Calculated properties

When Ti$_3$NbCu$_2$ in No. 123 (at the lattice parameters of Ti$_3$NbPd$_2$) is calculated with HSE06 hybrid DFT, the calculated band gap E$_g$ is 0.00 eV.
When HfZrSi in No. 129 is calculated with r2SCAN meta-GGA, the atomic volume is 19.2 Å³ per atom.
When K2MgGeO4 in I-4 is calculated with SevenNet-l3i5 (machine-learned potential), the bulk modulus is 55 GPa.
When GaBP$_2$ in No. 156 is calculated with PET-OMAD-S (machine-learned potential), the bulk modulus is 106 GPa.
When GeSi8C in R3m is calculated with r2SCAN+rVV10, the E$_{form}$ is 0.20 eV atom⁻¹.
When Mg$_2$HgZnTe$_2$Se$_2$ in No. 25 is calculated with r2SCAN meta-GGA (remark: doubtful), the direction-averaged hole mass m$_h$ (harmonic mean) is 0.344 m_e.
We ran HSE06 hybrid DFT on CdBe$_7$S$_5$Se$_3$ in No. 156 (+1.5% equibiaxial strain in (0001), other strain components zero) and found that its calculated band gap E$_g$ is 3.02 eV.
When InBNP in No. 160 is calculated with PET-OMAD-S (machine-learned potential) (remark: without LO-TO splitting), the ω$_{max}$(Γ) is 923 cm⁻¹.
When Au$_2$GaSb in No. 160 is calculated with DFT (PBEsol), the D(E) averaged from about 0.2 eV below to about 0.2 eV above E$_F$ is 0.358 states/eV per atom, the mean Fermi velocity ⟨v$_F$⟩ is 10.20 10⁵ m/s, the isotropically averaged Drude plasma energy is 7.197 eV, the ab-plane unscreened plasma frequency is 7.331 eV, the bare c-axis plasma frequency ω$_p$,c is 6.922 eV and the direction-averaged resistivity scaling figure of merit (ρ$_{0λ}$) is 10.43 10⁻¹⁶ Ω m².
We ran DFT (PBEsol) on ZrAuGe2 in P4/nmm (on the lattice of ZrCuGe2) and found that its lowest optical-branch frequency at the BZ center (negative for an imaginary mode) is 40.32 cm⁻¹.
When La$_4$Au$_2$Zn$_5$Ag in No. 42 is calculated with MACE-MPA-0 (machine-learned potential), the E$_{form}$ is -0.52 eV atom⁻¹.
We ran r2SCAN+D4 on Sb$_2$O$_2$Se in No. 11 and found that its electron band mass is 0.70 m_e.
We ran r2SCAN+SOC on Hf$_4$Ru in No. 87 and found that its D(E) averaged from about 0.2 eV below to about 0.2 eV above E$_F$ is 1.051 states/eV per atom.
When BaCaCdTe3 (barium calcium cadmium telluride) in Cmcm, no. 63 is calculated with r2SCAN meta-GGA, the mass density is 5.298 g/cc, the average nearest-neighbor distance is 3.009 angstrom, the cell length a is 4.626 angstrom, the lattice constant b is 15.34 angstrom, the unit cell dimension c is 11.88 angstrom and the average distance from the Te site to its first coordination shell is 3.111 angstrom.
When InGa$_3$TeSe$_2$S in No. 8 is calculated with r2SCAN+D3(BJ), the electron band mass is 0.20 m_e.
We ran HSE06+D3(BJ) on CdI2-type silicon(IV) sulfide (uniaxial [11$\bar{2}$0] strain of +2.25%, laterally clamped) and found that its calculated band gap E$_g$ is 1.97 eV.
We ran HSE06 hybrid DFT on V3Cu2 in I4/mmm (at 4 GPa) and found that its lowest optical-branch frequency at the BZ center (negative for an imaginary mode) is 124.8 cm⁻¹.
When Ca$_6$InGaO$_2$ in No. 225 is calculated with DFT (PBEsol), the bulk modulus is 55 GPa.
We ran PET-MAD-S 1.6 (machine-learned potential) on Ca$_2$SeTe in No. 123 and found that its atomic volume is 29.4 Å³ per atom.
We ran DFT (PBEsol) on RuRhGa$_2$ in No. 123 and found that its bulk modulus is 222 GPa.
When barium aluminum niobate in No. 225 is calculated with HSE06+BSE, the binding energy E$_b$ of the lowest-energy direct exciton is 0.788 eV and the index of refraction at 589 nm (excitons included) is 2.258.
We ran SevenNet-0 (machine-learned potential) on MgCu2-type LaCo$_2$ (remark: without LO-TO splitting) and found that its ω$_{max}$(Γ) is 163 cm⁻¹.
We ran HSE06 hybrid DFT on HfSnO$_4$ in No. 65 and found that its calculated band gap E$_g$ is 4.11 eV.
We ran PET-MAD-S 1.6 (machine-learned potential) on RaPdF$_6$ in No. 166 and found that its bulk modulus is 56 GPa.
When RhGeO$_4$ in No. 65 (uniaxially strained by +2% along [010]) is calculated with vdW-DF3-opt1, the D(E) averaged from about 0.2 eV below to about 0.2 eV above E$_F$ is 0.509 states/eV per atom, the strain energy is 6.294 meV per atom and the uniaxial stress (tension positive) is 9.650 GPa.
When Sr$_2$MnO$_3$ in No. 71 is calculated with optPBE-vdW, the calculated band gap E$_g$ is 0.00 eV.
We ran EAM (force field) on CoNi3Ag2 in P2/m and found that its lowest optical-branch frequency at the BZ center (negative for an imaginary mode) is 63.10 cm⁻¹.
When Ti$_2$Al in No. 194 is calculated with DFT (PBEsol), the D(E) averaged from about 0.2 eV below to about 0.2 eV above E$_F$ is 1.127 states/eV per atom.
When unstrained CuInS2 (chalcopyrite, I-42d) is measured, the thermal conductivity is 0.037 W/(cm K). We ran r2SCAN meta-GGA on roquesite (copper indium disulfide) (+3% (001) biaxial strain) and found that its lowest optical-branch frequency at the BZ center (negative for an imaginary mode) is 71.13 cm⁻¹, its isotropic average of the lattice thermal conductivity tensor at 300 K is 6.928 W m⁻¹ K⁻¹, its κ$_L$ perpendicular to c at 300 K is 6.949 W m⁻¹ K⁻¹, its phonon thermal conductivity along the c-axis at 300 K is 6.886 W m⁻¹ K⁻¹ and its directionally averaged lattice thermal conductivity at 300 K without isotope scattering is 6.949 W m⁻¹ K⁻¹.
When Rh$_2$Cu$_3$ in No. 139 (4 GPa) is calculated with PET-OMat-S (machine-learned potential), the atomic volume is 12.6 Å³ per atom.
Measurements on unstrained SnO (P4/nmm) find a band gap of 0.7 eV. When SnO in Pmn21 (-1% biaxial strain in the (001) plane) is calculated with HSE06 hybrid DFT, the calculated band gap E$_g$ is 2.02 eV.
When Zr$_4$CO$_3$ in No. 221 is calculated with DFT (PBEsol) (remark: doubtful: the cell and its end members may not have kept one structure), the mixing enthalpy with respect to Fm$\bar{3}$m ZrC and Fm$\bar{3}$m ZrO is -89.51 meV per atom.